First-principles data

NiWO₄ (nickel tungsten oxide) in P2₁/c, (001) surface, 5.0 Å slab by HSEsol -> maximum site-projected spin moment 1.711 μ_B
RbMnO₆I in P312 by LAK -> maximum site-projected spin moment 2.834 μ_B
ordered W₀.₅Mo₀.₅S₀.₅Se₁.₅ in P2/m, two-dimensional crystal, number of layers: 2 by rVV10 -> directional harmonic mean hole mass ⟨1/m_h*⟩⁻¹ 1.385 m_e
CdZnO2 in Cmc21, (010) surface, 6.3 Å film by BEEF-vdW -> IP 5.62 eV
BaFe₂Se₄ in I4/m by r2SCAN (remark: not the ground state; doubtful) -> volume 23.3 Å^3/atom
ordered HgS₀.₁₂₅Te₀.₈₇₅ in Fmm2 by HSE06 -> computed occupied-unoccupied gap 0.140 eV
Ti2ZnAl in P4/mmm, (110) surface, 9.9 Å film by LDA (remark: doubtful: it includes the strain energy of another functional's geometry) -> surface formation energy 2.02 J m-2
Y5HfP6 in C2/m by MACE-MPA-0 (machine-learned potential) (remark: without LO-TO splitting) -> top zone-centre optical mode 318 cm⁻¹
BaLaNO in Pmc2₁ by HSE06 -> a-axis lattice constant 4.256 Å, unit cell dimension b 7.374 Å, c-axis length 6.045 Å
TaV2Mn3 in P4/mmm, neutral B interstitial, 24-atom cell, from the pure elements by HSE06 (remark: doubtful: it includes the strain energy of another functional's geometry) -> energy of formation 2.11 eV
Sr₅PtAg₂ in P-1, cobalt at the platinum position (Co_Pt), site fraction 1/4 by PBEsol -> substitution energy 3.20 eV
CrTi₂ZrN₄ in R3m, (11-20) surface, 4.6 Å slab by PBEsol+DMFT -> largest local d moment surviving at long times in the paramagnet 1.494 μ_B, largest unscreened (instantaneous) d-shell local moment 2.221 μ_B
Ca₃AgIn₂ in P4/mmm, (110) surface, 5.2 Å slab by vdW-DF3-opt2 (remark: doubtful: it includes the strain energy of another functional's geometry) -> surface formation energy 0.71 J m-2
KGdS₂ in R-3m, (11-20) surface, 8.1 Å slab by LDA -> maximum site-projected spin moment 7.132 μ_B
ordered Li₂S₀.₅Se₀.₅ in P4/mmm, (101) surface, 10.0 Å slab by vdW-DF2 -> IP 4.88 eV
Nb₃Au₂ in I4/mmm, (110) surface, 4.8 Å slab by HSE06 -> mean density of states in a window of roughly ±0.2 eV centred on E_F 0.603 states/eV per atom